{"formula": "CrRh2Se4", "sg": "P-1", "case": "Mn substituting for Rh, 1 in 8", "xc": "r²SCAN+rVV10", "DOS near EF (about ±0.4 eV) [states/eV per atom]": 0.336, "spin polarization near EF [%]": 2.63, "cell spin magnetic moment [μ_B]": 4.678, "maximum atom-resolved spin moment [μ_B]": 4.217}
{"formula": "CaGe₂MnO₇", "sg": "C2", "case": "Pb-for-Ge substitution (Pb(Ge)), 1 in 6", "xc": "optB86b-vdW+U", "cell spin magnetic moment [μ_B]": 9.001, "maximum atom-resolved spin moment [μ_B]": 3.007}
{"formula": "SrRuO₃ (SRO)", "sg": "I4/mcm", "case": "Ir-for-Ru substitution (Ir(Ru)), 1 in 8", "xc": "PBEsol", "DOS near EF (about ±0.4 eV) [states/eV per atom]": 0.582, "spin polarization near EF [%]": -15.26, "cell spin magnetic moment [μ_B]": 11.33, "maximum atom-resolved spin moment [μ_B]": 0.944}
{"formula": "potassium indium bromide (KInBr₃)", "sg": "P-3", "xc": "PBEsol", "calculated largest gap near EF [eV]": 2.288, "calculated gap between the highest occupied and lowest unoccupied levels [eV]": 2.288}
{"formula": "NiSn₆Bi intermetallic", "sg": "C2/m", "case": "(110) facet, 10.3 Å film", "xc": "r²SCAN", "DOS near EF (about ±0.2 eV) [states/eV per atom]": 0.436}
{"formula": "Nb₈Ni₃Pt intermetallic", "sg": "C2/m", "xc": "MACE-MPA-0 (machine-learned potential)", "ΔEf [eV/atom]": -0.16}
{"formula": "C₇GeSi₇Sn", "sg": "P3m1", "case": "Ga-for-Si substitution (Ga(Si)) (site 4 of 7), 1 in 21", "xc": "PET-OMat-S (machine-learned potential)", "ΔE_sub [eV]": -0.09}
{"formula": "CaAg₃Ga₃ intermetallic", "sg": "P2₁/m", "xc": "OFR2", "remark": "doubtful: it includes the strain energy of another functional's geometry", "ΔEf [eV/atom]": -0.23}